First-principles data

According to HSEsol, W2MoGe6 in C222 has a theoretical band-gap energy of 0.0 eV.